| crystal | system | functional | remark | distance from the attacked Zn to the leaving O [Å] | distance from the attacked Zn to the molecule's F [Å] | distance from the molecule's F to the transferred H [Å] | distance from the leaving O to the transferred H [Å] |
|---|---|---|---|---|---|---|---|
| amorphous Zn2SiO4 | reaction Zn-O + HF → Zn-F + H-O of one molecule with one Zn-O bond, at one 1.95 Å bond picked as typical, with the attacked Zn bonded to 4 O, and the leaving O to 1 Si and 2 Zn at angles of 109° and 135° to the bond, with the molecule beside it, before it reacts | r2SCAN+rVV10 | a learned potential made the glass | 1.95 | 4.12 | 1.03 | 2.80 |